Task: estimate the HSEsol result for NiPd5Si3 (space group Amm2) (remark: doubtful: the cell and its end members may not have kept one structure).
Answer: mixing energy relative to Pd2Si and Ni2Si in the P-62m structure 50.77 meV/atom